Simulation summary

[GAM] In₂AlN₂As (P3m1, trigonal), biaxially strained by +1% in the (0001) plane (remark: doubtful): energy relative to the unstrained cell = 1.538 meV/atom
[PET-OMAD-S (machine-learned potential)] GeSi13 (Cm), +0.8% uniaxial strain along [010]: energy relative to the unstrained cell = 0.469 meV/atom, uniaxial stress, positive in tension = 0.971 GPa
[PET-OMat-S (machine-learned potential)] LaPtPd₂Ga₂ (Cmmm, orthorhombic), biaxially strained by -2.4% in the (010) plane: energy relative to the unstrained cell = 14.46 meV/atom, mean in-plane stress, positive in tension = -5.293 GPa
[r2SCAN+D3(BJ)] BiBr₃ (bismuth tribromide) (P2₁/c, monoclinic), under uniaxial strain of +1% in the [010] direction: energy relative to the unstrained cell = 0.179 meV/atom, uniaxial stress, positive in tension = 0.184 GPa
[PBEsol] CaCuZn₂Se₄ (I-42m, tetragonal), +2.4% axial strain along [110] at fixed cross-section: energy relative to the unstrained cell = 2.583 meV/atom, uniaxial stress, positive in tension = 1.457 GPa
[r2SCAN+D3(BJ)] monoclinic benzene (C₆H₆) (P2₁/c, monoclinic), biaxially strained by -1.5% in the (001) plane: energy relative to the unstrained cell = 0.189 meV/atom, mean in-plane stress, positive in tension = -0.227 GPa
[r²SCAN] Nb₁₅V (Cmmm, orthorhombic), [001], [100] shear strain component = +4.5% (remark: doubtful): energy relative to the unstrained cell = 2.068 meV/atom
[PET-OMat-S (machine-learned potential)] TiMoN (I4₁md, tetragonal), +2% axial strain along [110] at fixed cross-section: energy relative to the unstrained cell = 4.913 meV/atom, uniaxial stress, positive in tension = 6.320 GPa
[PBEsol] Ti₆NbAl₅ (Cmmm, orthorhombic), (010) biaxial strain, ε∥ = +2.4%, ε⊥ = 0: energy relative to the unstrained cell = 16.18 meV/atom, mean in-plane stress, positive in tension = 6.319 GPa
[PBEsol] HgB₂GeO₆ (R-3, rhombohedral), (11-20) biaxial strain, ε∥ = -2.25%, ε⊥ = 0: energy relative to the unstrained cell = 11.92 meV/atom, mean in-plane stress, positive in tension = -8.774 GPa
[PBEsol] In₄Ga₂AlAs₇ (C2, monoclinic), biaxially strained by +0.8% in the (001) plane: energy relative to the unstrained cell = 0.965 meV/atom, mean in-plane stress, positive in tension = 0.830 GPa
[PET-OMAD-S (machine-learned potential)] NiCuAl2 (P4/mmm), +1% biaxial strain in the (001) plane: energy relative to the unstrained cell = 0.678 meV/atom, mean in-plane stress, positive in tension = 0.918 GPa
[PET-MAD-S 1.6 (machine-learned potential)] BaRuO₃ (barium ruthenium trioxide) (P6₃mc, hexagonal), biaxially strained by +3% in the (10-10) plane: energy relative to the unstrained cell = 17.68 meV/atom, mean in-plane stress, positive in tension = 6.560 GPa
[r²SCAN] CrCo₃S₄ (P-43m, cubic), (001) biaxial strain, ε∥ = +2%, ε⊥ = 0: energy relative to the unstrained cell = 6.441 meV/atom, mean in-plane stress, positive in tension = 3.299 GPa
[PBEsol] Mg2LaTaO6 (R-3), +2% uniaxial strain along [11-20]: energy relative to the unstrained cell = 3.251 meV/atom, uniaxial stress, positive in tension = 4.263 GPa
[PET-OMat-S (machine-learned potential)] NiAl₄ (I4/m, tetragonal), biaxially strained by +1.2% in the (001) plane: energy relative to the unstrained cell = 1.688 meV/atom, mean in-plane stress, positive in tension = 1.592 GPa